NaCeS2 in R-3m by PBEsol+SOC => net magnetic moment μ 0.24 μ_B/atom
Cu2Ga2Se3Te in C2 by DD-r²SCANH+SOC => computed band-gap energy 1.14 eV
AgZn2GaTe4 in I-42m by r²SCAN => lowest ω_opt(Γ) (< 0 if imaginary) 43.22 1/cm, 300 K lattice thermal conductivity (LTC) transverse to the c axis 4.947 W/m·K, average κL at 300 K (isotopically pure) 4.948 W/m·K
Ta3Nb3CN2 in P3m1 by PBEsol => lowest ω_opt(Γ) (< 0 if imaginary) 58.14 1/cm, phonon-induced electrical resistivity parallel to the basal plane at 300 K 22.78 μΩ cm, phonon-induced electrical resistivity in the c direction at 300 K 20.00 μΩ cm, electron-phonon interaction constant lambda 0.469, electronic mean free path ℓ at 300 K 5.898 nm